Calculated properties

According to mBJ, O6SnSr2Zr [#225] (in the Ba2ZrSnO6 lattice) has a calculated minimum direct energy gap of 5.126 eV.
According to hybrid DFT (HSE06), SrPbAsI [Pmm2] has a calculated minimum direct energy gap of 1.680 eV.